Simulation summary

tetragonal PdAu6In in I4/mmm
functional: r2SCAN
density: 16.63 g/cm³
energy above competing phases: -2 meV/atom
cohesive energy: 3.54 eV/atom
states at Fermi level: 0.28 per eV per atom

tetragonal Cr3Os2Ag2 in I4/mmm
functional: r2SCAN
density: 11.92 g/cm³
energy above competing phases: 216 meV/atom
cohesive energy: 4.42 eV/atom
states at Fermi level: 0.43 per eV per atom

Ag3Nb4O12 in R-3
functional: r2SCAN
density: 5.94 g/cm³
energy above competing phases: 46 meV/atom
cohesive energy: 5.74 eV/atom
states at Fermi level: 0.40 per eV per atom

hexagonal Pr2Ni17 in P6_3/mmc
functional: r2SCAN
density: 8.84 g/cm³
energy above competing phases: 17 meV/atom
states at Fermi level: 0.96 per eV per atom

monoclinic AuGa15As15I in Cm
functional: r2SCANh
density: 5.55 g/cm³

tetragonal Mg6SbPN2 in P4/mmm
functional: r2SCAN
density: 3.53 g/cm³
cohesive energy: 3.39 eV/atom

MgSc7In23TcS48 in R3
functional: r2SCAN
density: 4.38 g/cm³
energy above competing phases: 55 meV/atom
cohesive energy: 3.96 eV/atom

monoclinic CuGaGeSiP4 in Pc
functional: SCAN
density: 3.96 g/cm³

Cs2ScZr5N8 in P-3m1
functional: r2SCAN+rVV10
density: 6.30 g/cm³
energy above competing phases: 9 meV/atom
cohesive energy: 6.28 eV/atom
states at Fermi level: 0.10 per eV per atom

Ti6AgHg in Pm-3
functional: r2SCAN+rVV10
density: 7.32 g/cm³
energy above competing phases: 30 meV/atom
cohesive energy: 4.25 eV/atom
states at Fermi level: 0.94 per eV per atom

cubic ordered ZnSe0.25S0.75 in P-43m
functional: r2SCAN+rVV10
density: 4.51 g/cm³
energy above competing phases: 8 meV/atom
cohesive energy: 3.26 eV/atom

orthorhombic KPtGa4Ge2 in Pmm2
functional: r2SCAN+rVV10
density: 6.99 g/cm³
energy above competing phases: 57 meV/atom
cohesive energy: 3.72 eV/atom
states at Fermi level: 0.36 per eV per atom